{"compound": "SiO2 on Si(001) (model 4)", "system": "Si atom (bonded to 3 Si at 2.39 to 2.44 Å; 0.0 Å from the defect's centre; 0.5 Å into the Si from the interface) at a Si dangling bond (backed by three Si, a model of the Pb1 centre) (charge -1; 0.5 Å into the Si from the interface) in a stack", "method": "r2SCAN ΔSCF on HSE06 geometries", "remark": "atoms' shifts narrowly missed their lab check; one small model of the interface; the frozen core made Si's shifts 12% too large in test molecules", "binding-energy shift of the Si 2p photoemission line from its mean position in the defect-free Si interior [eV]": -1.33}